4H-SiC(0001), with one H on each top Si atom, etch step (*C)2Si(OH)2 + H2O(g) + H2O(g) → (*C)Si(OH)3 + *CH + H2O(g) (H2O breaking the Si-C back bond, with a second H2O as the proton's relay; once the site has reacted with 1 H2O), 0.98 nm² cell
functional: rev-vdW-DF2//r2SCAN+rVV10
remark: not checked against measurements; on the hexagonally stacked one of this polytype's two terraces
co-adsorption energy of both molecules before reaction (negative if bound): -0.97 eV
reaction energy (from the separated reactants to the separated products): -0.41 eV
reaction energy (from the separated reactants to the adsorbed products, before desorption): -0.88 eV
desorption energy of the gaseous product: 0.47 eV

α-cristobalite SiO2(101) with 4.9 single silanols per nm², surface O atom (bonded to H and Si, and to Ta of the adsorbate; donating an H bond to O; 0.1 Å below the adsorbate-free surface's top heavy atom) beside the adsorbed product of the step O-TaCl4* + NH3 → O-TaCl3(NH2)* + HCl (earlier: TaCl5 binds at O-H and loses Cl as HCl), coverage 0.61 per nm²
functional: HSE06 ΔSCF on r2SCAN+rVV10 geometries
remark: its lab check passed, but had no case like this; the product may have lower forms
core-level O 1s binding energy (from the vacuum level of the adsorbate-free surface, calibrated to one measured line): 539.23 eV
core-level O 1s binding-energy shift (relative to the substrate's own line): 1.27 eV

Sn_In-F complex near the a-HfO$_2$/a-In$_2$O$_3$ interface, 3.0 Å into the amorphous In2O3 from interface 1
functional: hybrid DFT (HSE06)
remark: one site in one model; a metastable level; the glass itself may hold the carrier; this method missed its lab check
transition level above valence band of amorphous In2O3 (+1/0): 0.88 eV

TiN/o-HfO$_2$/TiN stack in short circuit ((001)-oriented Pca2_1 film, Ti-terminated (111) electrodes), 8 cation planes thick, rock-salt TiN strained to fit the film, abrupt single-domain model, polarization counted from cubic fluorite, with 1/2 O added and 1/2 H added for each outermost cation at its top interface, polarized away from the top interface
functional: r2SCAN+rVV10
remark: not checked against measurements; includes any change in the interface's reconstruction
energy change from the stoichiometric interface (relative to O2 and H2 at 0 K, uncorrected): -6.12 eV per OH added

interstitial H near the HfO$_2$/InAs(001) interface, the InAs being In-terminated, 7.1 Å into the InAs from interface 2, the lower cation-terminated (001) face of InAs against HfO2, bonded to 1 As at charge +1, bonded to 1 In at charge -1
functional: hybrid DFT (HSE06)
remark: one site in one model; one charge is only metastable; its depth differs with its charge; this method missed its lab check
transition level above valence band of InAs (+1/0): 1.36 eV
transition level below conduction band of InAs (+1/0): -1.11 eV
transition level above valence band of amorphous HfO2 (+1/0): 3.43 eV
transition level below conduction band of amorphous HfO2 (+1/0): 2.12 eV
transition level above valence band of InAs (+1/-1): 0.88 eV
transition level below conduction band of InAs (+1/-1): -0.64 eV

Si (silicon), Al$_{\mathrm{Si}}$–Te$_{\mathrm{Si}}$ complex, charge 0, spin 1/2, about C3v symmetry, nucleus: Si with 4 Si at 2.35 to 2.36 Å, 5.76 Å from the atom with the most spin, mean of 6 alike
functional: hybrid DFT (HSE06)
remark: the cell is far too small for this state; the isotropic part lacks core polarization
principal ²⁹Si hyperfine value (smallest in size): -21.0 MHz
principal ²⁹Si hyperfine value (middle in size): -21.1 MHz
principal ²⁹Si hyperfine value (largest in size): -22.1 MHz

H$_3$PO$_4$-mediated Si–N bond cleavage in the Si(NH$_2$)$_2$(OH)-NHSiH$_3$ cluster model of SiN_x in water, no further explicit waters, etchant at 1 mol/L, associative path
functional: PBE0-D3(BJ)/SMD//B3LYP-D4
remark: this method missed its lab check; the change with temperature is unreliable; probably overstates the barrier, as another protonated group would leave first; ωB97M-V's Si-N barriers are far below those from measured etch rates
log10 of the Eyring rate per bond in s⁻¹ (80 °C, 1 mol/L of etchant): 6.3
log10 of the Eyring rate per bond in s⁻¹ (160 °C, 1 mol/L of etchant): 7.7

rhombohedral ZnInGaO$_4$ (indium gallium zinc oxide) (R3m), vacant In lattice site, ordered model, charge -3, no free-carrier scattering, 1e20 defects/cm³
functional: PBEsol (partly with r2SCAN force constants) + T-matrix and Boltzmann transport
remark: the same calculation in r2SCAN missed its lab check on dopants that give free carriers; the defect's scattering is probably a little low; the real, disordered material conducts heat much less well; a lower structure may have been missed; this charge state may not be the stable one
mean phonon-defect scattering rate (1.5 THz): 17 ns⁻¹